First-principles data

At the r²SCAN level, SrCa(O2)2 in C2 shows a shear modulus μ of 39 GPa and a Young's modulus of elasticity of 102 GPa.
According to r2SCANh, Mg14HgFeSi8O32 in P-1 has a volume of 10.5 Å3/atom.